- Cl$_{6}$FFeNa$_{4}$ (F-43m): r²SCAN+U+rVV10 field gradient Vzz (Na) -0.62 ×10²¹ V/m², field gradient's asymmetry (Na) 0.00, quadrupole coupling size (Na) 1.57 MHz, highest NQR line (Na) 0.785 MHz, field gradient Vzz (Fe) -0.007 ×10²¹ V/m², field gradient's asymmetry (Fe) 0.00
- NOPa (Pnma): r2SCAN field gradient Vzz (N) -0.27 ×10²¹ V/m², field gradient's asymmetry (N) 0.56, quadrupole coupling size (N) 0.135 MHz, highest NQR line (N) 0.120 MHz
- Ti2AuSn (I4/mmm): r2SCAN field gradient Vzz (Ti) 0.39 ×10²¹ V/m², field gradient's asymmetry (Ti) 0.00, quadrupole coupling size (Ti) 2.35 MHz, highest NQR line (Ti) 0.504 MHz, field gradient Vzz (Sn) -18.5 ×10²¹ V/m², field gradient's asymmetry (Sn) 0.00
- GeIrO$_{4}$ (Cmmm): r2SCAN field gradient Vzz (Ge) 4.02 ×10²¹ V/m², field gradient's asymmetry (Ge) 0.26, quadrupole coupling size (Ge) 19.1 MHz, highest NQR line (Ge) 3.16 MHz
- InPdTe$_{3}$Ti (P2$_{1}$/m): r²SCAN+rVV10 field gradient Vzz (Pd) -4.25 ×10²¹ V/m², field gradient's asymmetry (Pd) 0.28, quadrupole coupling size (Pd) 67.9 MHz, highest NQR line (Pd) 20.1 MHz, field gradient Vzz (In) 3.52 ×10²¹ V/m², field gradient's asymmetry (In) 0.10
- HfGa2Al3 (P-4m2): r2SCAN field gradient Vzz (Hf) -16.9 ×10²¹ V/m², field gradient's asymmetry (Hf) 0.00, quadrupole coupling size (Hf) 1379 MHz, highest NQR line (Hf) 296 MHz, field gradient Vzz (Ga) 8.51 ×10²¹ V/m², field gradient's asymmetry (Ga) 0.48
- CoIn$_{5}$Sr (P4/mmm): r2SCAN field gradient Vzz (Sr) 1.27 ×10²¹ V/m², field gradient's asymmetry (Sr) 0.00, quadrupole coupling size (Sr) 9.37 MHz, highest NQR line (Sr) 1.56 MHz, field gradient Vzz (Co) 0.08 ×10²¹ V/m², field gradient's asymmetry (Co) 0.00
- AlCuGaZr (Pmmm): r2SCAN field gradient Vzz (Zr) 2.13 ×10²¹ V/m², field gradient's asymmetry (Zr) 0.65, quadrupole coupling size (Zr) 9.08 MHz, highest NQR line (Zr) 2.55 MHz, field gradient Vzz (Cu) 3.08 ×10²¹ V/m², field gradient's asymmetry (Cu) 0.36
- rhombohedral BaBiO3 (R-3): r2SCAN field gradient Vzz (Ba) 5.87 ×10²¹ V/m², field gradient's asymmetry (Ba) 0.00, quadrupole coupling size (Ba) 33.5 MHz, highest NQR line (Ba) 16.7 MHz, field gradient Vzz (O) 10.8 ×10²¹ V/m², field gradient's asymmetry (O) 0.05
- Hf$_{3}$NbRu$_{2}$ (P4/mmm): r2SCAN field gradient Vzz (Nb) 3.64 ×10²¹ V/m², field gradient's asymmetry (Nb) 0.00, quadrupole coupling size (Nb) 28.2 MHz, highest NQR line (Nb) 4.70 MHz, field gradient Vzz (Ru) -1.22 ×10²¹ V/m², field gradient's asymmetry (Ru) 0.00
- Ga$_{3}$Mg$_{3}$Zn (C2/m): r2SCAN field gradient Vzz (Zn) 3.65 ×10²¹ V/m², field gradient's asymmetry (Zn) 0.30, quadrupole coupling size (Zn) 10.8 MHz, highest NQR line (Zn) 3.17 MHz
- CaPaBr6 (C2/m): r²SCAN+rVV10 field gradient Vzz (Ca) -1.04 ×10²¹ V/m², field gradient's asymmetry (Ca) 0.83, quadrupole coupling size (Ca) 1.02 MHz, highest NQR line (Ca) 0.203 MHz
- Ga$_{2}$La$_{3}$Si$_{4}$ (C2/m): r2SCAN field gradient Vzz (Ga) -2.84 ×10²¹ V/m², field gradient's asymmetry (Ga) 0.03, quadrupole coupling size (Ga) 11.8 MHz, highest NQR line (Ga) 5.88 MHz
- NPdPtSr$_{2}$ (P4/mmm): r2SCAN field gradient Vzz (Sr) -8.51 ×10²¹ V/m², field gradient's asymmetry (Sr) 0.06, quadrupole coupling size (Sr) 62.8 MHz, highest NQR line (Sr) 10.5 MHz, field gradient Vzz (N) -0.50 ×10²¹ V/m², field gradient's asymmetry (N) 0.00
- Br$_{6}$GeMnTl$_{2}$ (R-3): r²SCAN+U+rVV10 field gradient Vzz (Ge) 0.64 ×10²¹ V/m², field gradient's asymmetry (Ge) 0.22, quadrupole coupling size (Ge) 3.05 MHz, highest NQR line (Ge) 0.506 MHz, field gradient Vzz (Br) 21.4 ×10²¹ V/m², field gradient's asymmetry (Br) 0.11
- Co$_{5}$Sc$_{12}$Te (Immm): r2SCAN field gradient Vzz (Te) -3.21 ×10²¹ V/m², field gradient's asymmetry (Te) 0.55
- Al$_{5}$IrZr (P4/mmm): r2SCAN field gradient Vzz (Zr) -2.75 ×10²¹ V/m², field gradient's asymmetry (Zr) 0.00, quadrupole coupling size (Zr) 11.7 MHz, highest NQR line (Zr) 3.51 MHz
- Cu$_{4}$LaSn$_{4}$Y (P4mm): r2SCAN field gradient Vzz (La) 5.44 ×10²¹ V/m², field gradient's asymmetry (La) 0.00, quadrupole coupling size (La) 27.1 MHz, highest NQR line (La) 5.81 MHz, field gradient Vzz (Y) 1.79 ×10²¹ V/m², field gradient's asymmetry (Y) 0.00
- Co$_{5}$Fe$_{2}$Ni (I4/mmm): r2SCAN field gradient Vzz (Fe) 1.38 ×10²¹ V/m², field gradient's asymmetry (Fe) 0.21, field gradient Vzz (Ni) -0.75 ×10²¹ V/m², field gradient's asymmetry (Ni) 0.00, quadrupole coupling size (Ni) 2.94 MHz, highest NQR line (Ni) 1.47 MHz
- ClIn$_{5}$S$_{5}$ (P2$_{1}$/m): r2SCAN field gradient Vzz (Cl) -6.42 ×10²¹ V/m², field gradient's asymmetry (Cl) 0.49, quadrupole coupling size (Cl) 12.7 MHz, highest NQR line (Cl) 6.59 MHz
- C$_{13}$H$_{17}$ClN$_{2}$O (P-1): r²SCAN+rVV10 field gradient Vzz (O) 17.0 ×10²¹ V/m², field gradient's asymmetry (O) 0.87, quadrupole coupling size (O) 10.5 MHz, highest NQR line (O) 2.85 MHz, field gradient Vzz (Cl) 3.61 ×10²¹ V/m², field gradient's asymmetry (Cl) 0.36
- Ge$_{2}$K$_{6}$O$_{7}$ (P2$_{1}$/c): r2SCAN field gradient Vzz (Ge) 11.4 ×10²¹ V/m², field gradient's asymmetry (Ge) 0.01, quadrupole coupling size (Ge) 54.0 MHz, highest NQR line (Ge) 9.00 MHz
- CoNi2InB (P4/mmm): r2SCAN field gradient Vzz (B) -0.07 ×10²¹ V/m², field gradient's asymmetry (B) 0.00, quadrupole coupling size (B) 0.073 MHz, highest NQR line (B) 0.036 MHz
- Ir$_{4}$NaS$_{8}$ (Cm): r2SCAN field gradient Vzz (Na) -1.39 ×10²¹ V/m², field gradient's asymmetry (Na) 0.22, quadrupole coupling size (Na) 3.50 MHz, highest NQR line (Na) 1.77 MHz